Simulation summary

Mo(110), with half a layer of O in threefold hollows (2×1), O atom (in ClMoO2; bonded to Mo, and to Mo of the surface) of the adsorbed product of the step MoO2Cl2 → MoO2Cl* + Cl*, coverage 0.89 per nm² / r2SCAN on r2SCAN+rVV10 geometries (remark: the product may have lower forms) / initial-state Bader charge of O (no core hole): -0.92 e / Bader charge on O in the core-hole state, including the charge of the hole: -0.66 e / number of electrons gained by the adsorbate on core-hole formation from Bader analysis, which overestimates the charge transfer: 0.85
hydroxylated (0001) surface of hexagonal La₂O₃ with 10.0 OH groups per nm², surface O atom (bonded to H and 2 La, and to Hf of the adsorbate; 0.2 Å above the adsorbate-free surface's top heavy atom) beside the adsorbed product of the step O-Hf(NEtMe)3* + H2O → O-Hf(NEtMe)2(OH)* + HNEtMe (earlier: Hf(NEtMe)4 binds at O-H and loses NEtMe as HNEtMe), surface coverage 0.83 nm⁻² / r2SCAN on r2SCAN+rVV10 geometries (remark: one of several forms of this termination; the surface is metastable, as it has a lower form; the product may have lower forms; a little less sure, as it converged slowly) / Bader charge on O in the core-hole state, including the charge of the hole: -0.85 e
monoclinic HfO₂ [P2₁/c], complex of C incorporated on the O sublattice and Lu incorporated on the Hf sublattice, +3 charge state, on the oxygen site with 3 hafnium neighbors between 2.04 and 2.14 Å / r2SCAN / atoms-in-molecules (AIM) charge of one oxygen atom 4.2 Å from the defect's center: -1.32 e / atoms-in-molecules (AIM) charge of one hafnium atom 4.4 Å from the defect's center: 2.60 e / atoms-in-molecules (AIM) charge of one hafnium atom 4.8 Å from the defect's center: 2.63 e / atoms-in-molecules (AIM) charge of one oxygen atom 5.7 Å from the defect's center: -1.35 e / atoms-in-molecules (AIM) charge of one oxygen atom 6.2 Å from the defect's center: -1.34 e
bare (111) surface of cubic bixbyite In₂O₃, surface O atom (bonded to 3 In, and to Hf of the adsorbate; 0.2 Å below the adsorbate-free surface's top heavy atom) beside intact adsorbed HfCp(NMe2)3, surface coverage 0.56 nm⁻² / r2SCAN on r2SCAN+rVV10 geometries (remark: at best metastable, as a reacted form is lower) / initial-state Bader charge of O (no core hole): -1.29 e / Bader charge on O in the core-hole state, including the charge of the hole: -0.83 e
ZrHfO₄ [Pc], complex of Ga incorporated on the Hf sublattice and Sr incorporated on the Hf sublattice, polar o-phase, (001) planes stacked Hf/Zr/Hf/Zr, q = -3 / r2SCAN / atoms-in-molecules (AIM) charge of one oxygen atom 1.2 Å from the defect's center: -1.31 e / atoms-in-molecules (AIM) charge of one oxygen atom 1.9 Å from the defect's center: -1.34 e / atoms-in-molecules (AIM) charge of one oxygen atom 2.3 Å from the defect's center: -1.33 e / atoms-in-molecules (AIM) charge of one oxygen atom 2.7 Å from the defect's center: -1.34 e / atoms-in-molecules (AIM) charge of one oxygen atom 2.8 Å from the defect's center: -1.31 e / atoms-in-molecules (AIM) charge of one oxygen atom 2.9 Å from the defect's center: -1.34 e
SiO₂(101) (α-cristobalite, single SiOH: 4.9 nm⁻²), O atom (in CH3O3Zn; bonded to O and Zn; accepting an H bond from O) of the adsorbed product of the step O-ZnMe* + O3 → O-Zn(OOOMe)* (earlier: ZnMe2 binds at O-H and loses Me as CH4), surface coverage 0.61 nm⁻² / r2SCAN on r2SCAN+rVV10 geometries (remark: the product may have lower forms) / initial-state Bader charge of O (no core hole): -0.58 e
alpha-Al₂O₃ [R-3c], complex of La incorporated on the Al sublattice and Cu in an interstitial position, net charge +1 e / r2SCAN / mean QTAIM charge q(O) of 3 atoms 5.0 Å from the centre of the defect: -1.67 e